Calculated properties

Formula	Functional	Remark	Result
PtTe2/single-layer MoS2 contact	r2SCAN+rVV10 with HSE06 band edges	this method failed a lab check: a barrier's change between two contacts, against spectra	barrier height ΦBn 0.346 eV; barrier height ΦBp 1.731 eV
film of NiAl(110) on MgF2(110)	r2SCAN+rVV10 with HSE06 band edges	-	barrier height ΦBn 2.70 eV